{"formula": "LiF", "sg": "Fm3̄m", "case": "shear plane (110), shear direction [11̄0], remaining stresses zero", "xc": "r2SCAN meta-GGA", "remark": "past the first instability in r2SCAN", "shortest Li-F distance (among the unstrained crystal's neighbours, at the highest stress) [Å]": 1.86, "longest Li-F distance (among the unstrained crystal's neighbours, at the highest stress) [Å]": 2.41}